- La3GaO in Pm-3m: hybrid DFT (HSE06) theoretical band gap Eg 0.0 eV
- Ga₅As₂Sb₃ in R3m: HISS (remark: doubtful) theoretical band gap Eg 0.3 eV
- AsNO in P-4, in the unit cell of PNO: hybrid DFT (HSE06) theoretical band gap Eg 3.4 eV
- Li₂Nb₂Se₃S in P3m1, -3% uniaxial strain parallel to [11-20]: DFT (r2SCAN) theoretical band gap Eg 0.8 eV
- Ba₂HfO₄ in I4/mmm: GW (G₀W₀@PBEsol) theoretical band gap Eg 4.7 eV
- Sr₄Mg₄Si₃Ge in Pm: revM06 theoretical band gap Eg 1.5 eV
- MoN in Pnma: PBEsol+DMFT theoretical band gap Eg 0.0 eV [measured: MoN (phase not stated): band gap = 0 eV (a metal, no gap)]
- SnSi7 in P3m1, -1.6% uniaxial strain along [1-100]: hybrid DFT (HSE06) theoretical band gap Eg 0.0 eV
- 4H-Ge in P63/mmc, -2.4% uniaxial strain along [11-20], other dimensions held: r²SCAN0 theoretical band gap Eg 1.4 eV
- TiTaMo₂ in Pmmm: MS-PBEl theoretical band gap Eg 0.0 eV
- Cs₂Sn₂Cl₅I in Amm2: DFT (PBEsol) theoretical band gap Eg 0.8 eV
- LaCuP in P6₃/mmc, in the unit cell of LaRhP: TM theoretical band gap Eg 0.0 eV
- Rb₄RuO₄ in C2/m, +1.12% [100]/[010] shear strain: SCAN+rVV10 theoretical band gap Eg 0.7 eV
- SnC in Cm: DFT (PBEsol) theoretical band gap Eg 0.0 eV
- BaMgO₂ in P4/nmm, pressurized to 4 GPa: SCAN0 theoretical band gap Eg 5.2 eV
- VZn₃ in Pm-3m: hybrid DFT (HSE06) theoretical band gap Eg 0.0 eV
- Tl₃TeBr in C2/m, +3% biaxial (100) strain at constant perpendicular cell length: HSEsol theoretical band gap Eg 1.0 eV
- In₅SnSb₃Te in P1, -1.2% uniaxial strain parallel to [010]: hybrid DFT (HSE06) theoretical band gap Eg 0.3 eV
- MgPtPd₂ in P4/mmm, +2% biaxial (001) strain at constant perpendicular cell length: hybrid DFT (HSE06) theoretical band gap Eg 0.0 eV
- LuAu₂GaS₄ in I-4: DFT (r2SCAN) theoretical band gap Eg 1.1 eV
- Ba2Nb2O7 in C2/m: DFT (r2SCAN) theoretical band gap Eg 4.8 eV
- Ge₃Si in R3m, (0001) plane strained biaxially by +2%: AM05 (remark: doubtful: the gap is so narrow that the bands may be crossed or inverted) theoretical band gap Eg 0.1 eV
- TaCr in Pm-3m: hybrid DFT (HSE06) theoretical band gap Eg 0.0 eV
- ScZrRh₂ in Fm-3m: DFT (PBEsol) theoretical band gap Eg 0.0 eV